With optB88-vdW//r2SCAN+rVV10, we obtain for the reaction [C11H19O2]* + RuO4 → [C11H19O2]O2RuO2* at a full inhibitor layer of 2,2,6,6-tetramethyl-3,5-heptanedione (enol) (bound by Hthd + OH* → C11H19O2* + H2O; 1.4 per nm²), less one molecule per cell, on amorphous SiO2 with 4.1 OH per nm² (1.45 nm² cell) (remark: not checked against measurements; an unconfirmed saddle; one patch of a glass that a learned potential made; the slab has a lower form) a ΔE‡ relative to the separated reactants of -0.21 eV and an energy barrier with respect to the adsorbed state of 0.43 eV.

Calculations on the reaction RuCpEt(CO)2 → Ru(C5H5)Et(CO)* + CO* (RuCpEt(CO)2 = dicarbonyl(cyclopentadienyl)(ethyl)ruthenium) at a full inhibitor layer of (dimethylamino)trimethylsilane (bound by SiMe3(NMe2) → SiC5H14N* + ½ H2; 1.9 per nm²) on clean (0001) facet of Ru (1.57 nm² cell) with rev-vdW-DF2//r2SCAN+rVV10 (remark: not checked against measurements; the inhibitors move aside, over an unknown barrier; the top may be a constrained point on the way into the layer) yield a ΔE‡ relative to the separated reactants of 0.06 eV and an E_TS(inhibited) − E_TS(uninhibited), each at its best site of 2.71 eV.